{"formula": "Tl3La(BO3)4", "sg": "R32", "xc": "r²SCAN", "conduction-band effective mass [m_0]": 0.59}
{"formula": "BaCoCO3F2", "sg": "P63", "xc": "r2SCAN+U", "conduction-band effective mass [m_0]": 8.90}
{"formula": "antifluorite Rb2Te", "sg": "Fm-3m", "xc": "r2SCAN+rVV10", "conduction-band effective mass [m_0]": 0.32}
{"formula": "Cs2YbBr4", "sg": "I4/mmm", "xc": "r2SCAN+rVV10", "conduction-band effective mass [m_0]": 0.37}
{"formula": "SnSrSe2", "sg": "P21/c", "xc": "r2SCAN+rVV10", "conduction-band effective mass [m_0]": 0.29}
{"formula": "CsV3O12Se2", "sg": "P63", "xc": "r²SCAN", "conduction-band effective mass [m_0]": 9.30}
{"formula": "MgCaSrSbP", "sg": "Cmc21", "xc": "r2SCAN+rVV10", "conduction-band effective mass [m_0]": 0.36}
{"formula": "BeTe", "sg": "P42/mnm", "xc": "r²SCAN", "conduction-band effective mass [m_0]": 0.44}
{"formula": "ζ-V2O5", "sg": "C2/m", "xc": "r²SCAN", "conduction-band effective mass [m_0]": 2.10}
{"formula": "Ag2MnTi2S6", "sg": "P-31m", "xc": "r²SCAN", "conduction-band effective mass [m_0]": 1.30}
{"formula": "Rb2ZrS4", "sg": "Pbca", "xc": "r2SCAN+rVV10", "conduction-band effective mass [m_0]": 7.10}
{"formula": "Cs3N4H15", "sg": "I-43d", "xc": "r²SCAN", "conduction-band effective mass [m_0]": 2.80}
{"formula": "PuH2Br", "sg": "R-3m", "xc": "r2SCAN+rVV10", "conduction-band effective mass [m_0]": 21.00}
{"formula": "C13H10Cl2O3", "sg": "P-1", "xc": "r2SCAN+rVV10", "conduction-band effective mass [m_0]": 6.80}
{"formula": "Ce2Np2N7", "sg": "Fd-3m", "xc": "r²SCAN", "conduction-band effective mass [m_0]": 7.70}
{"formula": "WLaO4F", "sg": "C2/m", "xc": "r²SCAN", "conduction-band effective mass [m_0]": 1.50}
{"formula": "HfZnLa2O6", "sg": "R-3", "xc": "r²SCAN", "conduction-band effective mass [m_0]": 3.70}
{"formula": "trigonal Mo2HfO8", "sg": "P-31c", "xc": "r2SCAN+rVV10", "conduction-band effective mass [m_0]": 1.10}
{"formula": "FeLi4N2", "sg": "P-1", "xc": "r²SCAN", "conduction-band effective mass [m_0]": 1.70}
{"formula": "BaCF", "sg": "C2/m", "xc": "r²SCAN", "conduction-band effective mass [m_0]": 0.91}
{"formula": "Cs2PbZnCl6", "sg": "Fm-3m", "xc": "r2SCAN+rVV10", "conduction-band effective mass [m_0]": 0.36}
{"formula": "SrCrTiP3O12", "sg": "R3c", "xc": "r2SCAN+U", "conduction-band effective mass [m_0]": 8.70}
{"formula": "RuNiY2O6", "sg": "P21/c", "xc": "r2SCAN+U", "conduction-band effective mass [m_0]": 6.40}
{"formula": "C11H10Cl2N2", "sg": "Cc", "xc": "r2SCAN+rVV10", "conduction-band effective mass [m_0]": 31.00}